DFT results

r²SCAN run on N1 Sn1 Ti2 (P6_3/mmc, No. 194), neutral missing Ti atom, 32-atom supercell finished: average nearest-neighbor outward relaxation at the defect site = 0.087 angstrom, largest atomic shift in the host crystal = 0.114 angstrom
PBEsol+DMFT run on Ga2 Mg6 Mn1 (P-62m, No. 189) (remark: not the ground state) finished: calculated energy gap = 0.00 eV
RPA@r²SCAN run on Al3 N4 Y1 (Pm-3m, No. 221) finished: formation enthalpy = -1.11 eV atom⁻¹
PBEsol run on CaBiS2Cl (C2/m) (remark: without LO-TO splitting) finished: highest Γ-point phonon frequency = 300 cm^-1
HSE06 run on chalcopyrite AgInTe2, Se replacing Te, 1 out of 16 finished: substitutional energy = -0.19 eV
r²SCAN+D3(BJ) run on Nb1 S6 Se2 W3 (Imm2, No. 44) finished: a-axis length = 3.245 angstrom, b-axis lattice constant = 24.88 angstrom, c = 5.619 angstrom
PBEsol run on Ge1 Si10 Sn1 (P3m1, No. 156), As replacing Si (site 9 of 10), 1 out of 40 finished: calculated energy gap between occupied and unoccupied states = 0.000 eV
PBEsol run on In3 Ti5 (P6_3/mcm, No. 193), Cd replacing In, 1 out of 12 finished: average DOS within approximately ±0.4 eV of the Fermi level = 1.237 states/eV per atom
mBEEF run on Nb2 Pt1 S8 Sn1 (Pm, No. 6) (remark: doubtful: it includes the strain energy of another functional's geometry) finished: formation enthalpy = -0.68 eV atom⁻¹
r²SCAN run on TiV7 (R-3m), neutral V vacancy (next to 1 Ti and 7 V), 32-atom cell finished: average nearest-neighbor outward relaxation at the defect site = -0.168 angstrom, largest atomic shift in the host crystal = 0.422 angstrom
PET-OMat-S+D3(BJ) (machine-learned potential) run on I2 Se2 Zr1 (P-1, No. 2) finished: Voigt–Reuss–Hill shear modulus = 12.33 GPa, Hill Young's modulus E_H = 30.66 GPa, Poisson's ratio (Hill) = 0.243
r²SCAN+rVV10 run on S1 Se3 Zr2 (Pmn2_1, No. 31), 2D form, number of layers: 1 finished: formation enthalpy = -1.57 eV atom⁻¹
r²SCAN run on Sc3O (P6322), (11-20) surface, 8.4 Å film finished: surface energy = 1.55 J m-2
HSE06 run on Ag1 Al1 Cd2 Se4(100) slab (I-42m, No. 121), thickness t = 15.0 Å finished: calculated energy gap = 1.69 eV
HSEsol run on Al1 Ir1 Ru1 Zr1(110) slab (F-43m, No. 216), thickness t = 8.8 Å finished: calculated energy gap = 0.00 eV
PBEsol run on Al3 Pt2 Ru2 Ti1 (P4mm, No. 99) finished: B_0 = 215 GPa